According to PBEsol, TiMoCo2Si2 (space group Pmn21, No. 31) (remark: doubtful: it includes the strain energy of another functional's geometry) has an E_form of -0.7 eV atom⁻¹.

According to LDA, NbV (space group Pm-3m, No. 221) (using the NbW cell parameters) has a theoretical bandgap energy of 0.0 eV.